| crystal | symmetry | method | result | measured |
|---|---|---|---|---|
| Ra3V2S8 | R-3m, No. 166 | r2SCAN+rVV10 | mean electron mass 2.30 m_e | - |
| La4AuSn8 | Pmm2, No. 25 | r2SCAN | electrons per atom (filled shells, Sn 5s) 1.4; band centre from the Fermi level (filled shells, Sn 5s) -7.04 eV; electrons per atom (filled shells, Sn 5p) 2.7; band centre from the Fermi level (filled shells, Sn 5p) -2.24 eV | - |
| Gd3Ni7B2 | P63/mmc | r2SCAN | magnetisation 0.53 T; spin polarisation at Fermi level 9 % | saturation moment per atom = 1.74 μB (4.2 K, at 7 T) |
| spinel Li2ZnMn3O8 | - | HSE06 | computed least direct gap 3.62 eV | - |